DFT results

bare WC(0001), ending in W, reaction HfCl4 → HfCl3* + Cl*, surface cell area 0.88 nm² | rev-vdW-DF2//r²SCAN+rVV10 (remark: not checked against measurements) | reaction energy to the adsorbed products, relative to the separated reactants: -2.54 eV
4H-carborundum, interstitial H atom, minimum-energy geometry along the jump path | HSE (remark: a rival form or path lies close; not checked against measurements) | minimum eigenvalue of the elastic dipole tensor P(q = -1), electron chemical potential at the VBM (positive for a defect that expands the host): 2.2 eV | middle principal elastic dipole moment at charge -1, Fermi level at VBM (sign convention: positive expands the crystal): 2.2 eV | elastic dipole tensor, max. principal value (q = -1, E_F at VBM, > 0 for expansion): 7.0 eV
amorphous ternary oxide containing indium and zinc in a mole ratio of 1 to 3, O atom (neighbours Zn at 1.93 Å (which has 3 O), Zn at 2.00 Å (4 O), In at 2.09 Å (5 O), In at 2.13 Å (6 O); 2.77 Å from the defect) at an O vacancy holding one H (charge +1; as H on metal; the missing O was bonded to 2 In and 2 Zn; nearest metals Zn at 1.8 Å, Zn at 2.3 Å, In at 2.5 Å, In at 2.6 Å and Zn at 2.8 Å) | HSE06 on r²SCAN geometries (remark: such values missed their lab check; a learned potential made the glass) | oxygen-17 quadrupolar coupling C_Q: 4.24 MHz | asymmetry η_Q of the quadrupole coupling tensor: 0.32
amorphous Si3N4 slab terminated by NH2 (4.3 nm⁻²) and NH (4.3 nm⁻²), reacted HCl (split into Cl (with no bond to the surface) and H (on N)), θ = 0.86 nm⁻² | r²SCAN on r²SCAN+rVV10 geometries (remark: one small patch, and a learned potential made the glass; the surface is metastable, as it has a lower form; other products may be lower) | vacuum level with the adsorbate relative to that of the adsorbate-free surface: 1.18 eV
loss of a C atom from CCHCHC* to the Ir(111) surface, leaving CHCHC* + C* | harmonic transition-state theory on optB88-vdW//rev-vdW-DF2 (remark: the same calculation in rev-vdW-DF2 missed its lab check on barriers) | lg(k_fwd/s⁻¹) at 200 °C: -4.0 | lg(k_fwd/s⁻¹) at 300 °C: -0.9 | lg(k_fwd/s⁻¹) at 400 °C: 1.2 | log10 k_b (s⁻¹ per site, unit coverages) at 300 °C: 3.3
zinc(II) oxide, Na at the Zn position | r²SCAN with HSE06 band edges (remark: a further charge may be stable; this method missed its lab check) | highest stable charge state: 0.00 e | lowest charge state that is stable: -1 e
amorphous In-Ga-Zn oxide (In:Ga:Zn = 1:3:2), Ga atom (bonded to 5 O; to 6 O without the defect; 2.77 Å from the defect) at an O vacancy holding two H (charge +2; as one H on metal and a hydroxyl; the missing O was bonded to 1 In, 1 Ga and 2 Zn; nearest metals Ga at 1.7 Å, Zn at 2.1 Å, Zn at 2.3 Å, In at 2.8 Å and Ga at 3.5 Å) | HSE06 on r²SCAN geometries (remark: such values missed their lab check; a learned potential made the glass) | ⁷¹Ga NMR quadrupolar coupling parameter C_Q: 13.8 MHz
vacuum-separated HfO2 (101) slab containing 6 cation planes and constructed from the tetragonal structure (space group P42/nmc), indexed on a 3.6 × 3.6 × 5.2 Å cell, bare, doped with 1 Ti for Hf per 45 Å² cell, dopants in the outermost cation layer | r²SCAN+rVV10 (remark: this method missed its lab check; includes the doped film's leaving its phase) | energy of Ti segregation from the film's central layers (negative if exothermic): -0.885 eV per Ti
gadolinium- and scandium-doped Pca2_1 ZrO2 with the two dopants on 3.12% and 3.12% of the cation sites respectively and 1.56% of the O sites vacant for charge compensation, fully relaxed (zero stress), one Zr30GdScO63 SQS realization, single ferroelectric domain, Voigt axes 1 ∥ long lattice vector and 3 ∥ P counted from fluorite | GGA-PBEsol (remark: not checked against measurements) | piezoelectric coefficient d33: -2.4 pm/V | piezoelectric coefficient d31: -1.7 pm/V | piezoelectric coefficient d32: -2.8 pm/V | piezoelectric coefficient d15: -2.7 pm/V | piezoelectric coefficient d24: 10.3 pm/V | film piezoelectric modulus d33,f under substrate clamping, along c: -3.88 pm/V
cubic carbon (Fd-3m), Sb replacing C at the coherent twin interface with (111) twin plane, net charge +1 e | r²SCAN (remark: not checked against measurements) | E_seg at the site nearest the fault plane, negative for binding: -0.459 eV
borophosphosilicate glass (BPSG) with 3 B and 2 P atoms per 14 Si atoms (Si28B6P4O75 cell), reaction B-O + H2O → B-OH + H-O of one molecule with one B-O bond, at one 1.36 Å bond picked for a low transition state, with the attacked B bonded to 3 O, and the leaving O to 1 B and 1 Si at an angle of 160° to the bond, in the product | r²SCAN+rVV10 (remark: the glass is a bond-switching model) | net Bader charge of the boron atom under attack: 2.42 e | leaving O Bader charge: -1.47 e | q_Bader(O of the molecule): -1.49 e | net Bader charge on the transferring H: 0.66 e
the gas-phase dissociation BBr2I⁺ → BBr2 + I⁺ | ωB97M-V//ωB97X-D3(BJ) (remark: not checked against measurements) | fragmentation energy at 0 K: 4.05 eV